Simulation summary

HSE06 ΔSCF on r2SCAN+rVV10 geometries gives a surface Zr atom (bonded to 6 O, and to O of the adsorbate; 1.8 Å below the adsorbate-free surface's top heavy atom) beside reacted H2O2 (split into HO2 (on Zr) and H (on O)) on hydroxylated (-111) surface of monoclinic ZrO2 with 4.5 bridging OH groups per nm² (coverage = 0.75/nm2) (remark: its lab check passed, but had no case like this; other products may be lower; less sure for a transition metal in a compound) a XPS chemical shift of Zr 3d5/2 from the substrate component of 0.01 eV.